r2SCAN+rVV10 with HSE06 band edges run on rhombohedral In6WO12(12-3-1)/hexagonal MoTe2(0001) interface, lattice match 2 finished: valence-band edge of the film above that of the substrate = -2.67 eV, conduction-band edge of the film above that of the substrate = -0.158 eV
r2SCAN+rVV10 run on In2S5 (2L) (remark: this method failed a lab check: work of separation) finished: work of separation = 0.369 J/m^2
r2SCAN+rVV10 run on orthorhombic Nb3B4(001)/cubic Co2FeGa(111) stack finished: work of separation = 5.26 J/m^2, closest atomic contact across the interface = 2.20 angstrom, contact potential difference Φ(film) − Φ(substrate) = -0.0550 eV
r2SCAN+rVV10 run on cubic Ni3Si(110)/cubic ZnGa2O4(110) stack finished: closest atomic contact across the interface = 1.84 angstrom, interfacial dipole shift = -0.556 eV
r2SCAN+rVV10 run on In(101) on SiO2(100) (rutile structure) finished: interfacial separation = 3.16 angstrom
r2SCAN+rVV10 run on cubic Ag(110)/cubic GaN(110) stack, lattice match 2 finished: closest atomic contact across the interface = 2.33 angstrom, interfacial dipole shift = -0.473 eV
r2SCAN+rVV10 with HSE06 band edges run on cubic AgCl(110)/tetragonal CuGaS2(101) interface, lattice match 2 finished: valence-band edge of the film above that of the substrate = -1.34 eV, conduction-band edge of the film above that of the substrate = -1.16 eV
r2SCAN+rVV10 run on cubic Ti3AlN(110)/monoclinic ZnWO4(110) stack (remark: this method failed a lab check: work of separation) finished: work of separation = 3.54 J/m^2
r2SCAN+rVV10 run on stannite-type HgCu2SiTe4(102) surface finished: γ_surf = 0.48 J/m^2
r2SCAN+rVV10 with HSE06 band edges run on rhombohedral Sr3P2O8(0001)/hexagonal GaS(0001) interface finished: valence-band edge of the film above that of the substrate = 0.374 eV, conduction-band edge of the film above that of the substrate = 5.63 eV
HSE06 + spin-orbit coupling run on In0.25Al0.3125Ga0.4375N/GaN on GaN(0001) (remark: this method failed a lab check: barrier for holes) finished: valence-band edge of the first layer above that of the second layer = 0.000750 eV
r2SCAN meta-GGA run on B2 GaRh in Pm-3m finished: work of adhesion to the (001) face of MgO calculated with the r²SCAN meta-GGA = 0.74 J/m^2, interfacial energy γ with the (001) surface of MgO calculated using the r2SCAN functional = 1.90 J/m^2, r2SCAN adhesion-to-cohesion ratio on the (001) surface of MgO = 0.24
r2SCAN+rVV10 with HSE06 band edges run on orthorhombic ZnSiN2(010)/monoclinic GdTaO4(001) interface (remark: 4f levels left out) finished: valence-band edge of the film above that of the substrate = 1.06 eV, conduction-band edge of the film above that of the substrate = 0.338 eV
r2SCAN+rVV10 run on cubic SrN2O6(111)/tetragonal ZnF2(101) stack finished: work of separation = 0.603 J/m^2, closest atomic contact across the interface = 2.01 angstrom, interfacial dipole shift = 0.618 eV
r2SCAN+rVV10 with HSE06 band edges run on Cmce BaSiN2(010) on Fm-3m ThO2(110) finished: valence-band edge of the film above that of the substrate = 2.24 eV, conduction-band edge of the film above that of the substrate = 0.346 eV
r2SCAN meta-GGA run on ScFe2Si2 in Pbcm, (001) surface finished: γ_surf = 1.93 J/m^2
r2SCAN+rVV10 run on cubic Fe3Al(111)/rhombohedral Ge4As2Te7(0001) stack (remark: this method failed a lab check: work of separation) finished: work of separation = 1.91 J/m^2
r2SCAN+rVV10 run on P-3m1 Ge2Sb2Te5(0001) on Fm-3m SrS(100) finished: work of separation = 0.326 J/m^2, closest atomic contact across the interface = 3.54 angstrom, interfacial dipole shift = 0.353 eV
r2SCAN+rVV10 run on Co(0001) on Y2O3(110) (bixbyite structure) finished: interfacial separation = 2.03 angstrom
r2SCAN+rVV10 run on trigonal BaMg2Sb2(0001)/tetragonal BaTiO3(100) stack, lattice match 2 finished: work of separation = 1.33 J/m^2, closest atomic contact across the interface = 2.04 angstrom, interfacial dipole shift = -0.197 eV
r2SCAN+rVV10 with HSE06 band edges run on tetragonal SnO2(100)/tetragonal SrO2(001) interface finished: valence-band edge of the film above that of the substrate = -2.39 eV, conduction-band edge of the film above that of the substrate = -4.24 eV
r2SCAN+rVV10 with HSE06 band edges run on hexagonal BaAgSb(11-20) covered by hexagonal AlB2(10-11) (remark: this method failed a lab check: a barrier's change between two metals on one substrate) finished: electron barrier height = 0.0486 eV, hole barrier height = 0.306 eV
r2SCAN+rVV10 run on CoAl(110)/HfO2(001) (baddeleyite type) interface finished: interfacial separation = 1.33 angstrom
r2SCAN+rVV10 run on Cu2GeTe3 in Imm2, (031) surface finished: γ_surf = 0.49 J/m^2
r2SCAN+rVV10 run on Fm-3m LaH2(110) on Pnma Sb2Se3(100) (remark: this method failed a lab check: work of separation) finished: work of separation = 1.78 J/m^2
r2SCAN+rVV10 with HSE06 band edges run on monoclinic Bi2Ti4O11(100) covered by cubic HoRh(100) (remark: this method failed a lab check: a barrier's change between two metals on one substrate; 4f levels left out) finished: electron barrier height = 0.280 eV, hole barrier height = 3.28 eV
r2SCAN+rVV10 with HSE06 band edges run on tetragonal SrMoO4(112)/trigonal La2O3(0001) interface finished: valence-band edge of the film above that of the substrate = -1.46 eV, conduction-band edge of the film above that of the substrate = -1.55 eV
r2SCAN+rVV10 with HSE06 band edges run on Bi(0001)/antifluorite-structured Li2O(111) interface finished: electron barrier height = 5.18 eV
r2SCAN+rVV10 run on cubic Pt(100)/cubic BaO(100) stack, lattice match 2 (remark: this method failed a lab check: work of separation) finished: work of separation = 1.46 J/m^2
r2SCAN+rVV10 run on cubic Co2MnSn(100)/cubic Cu(111) stack, lattice match 4 finished: work of separation = 3.41 J/m^2, closest atomic contact across the interface = 2.38 angstrom, contact potential difference Φ(film) − Φ(substrate) = -0.666 eV
r2SCAN+rVV10 run on P-3m1 Ho2O2Se(01-11) on Fd-3m Si(110), fit 3 finished: work of separation = 0.984 J/m^2, closest atomic contact across the interface = 1.76 angstrom, interfacial dipole shift = -1.55 eV
r2SCAN+rVV10 run on Ir(111)/monazite-structured LaPO4(001) interface finished: interfacial separation = 2.02 angstrom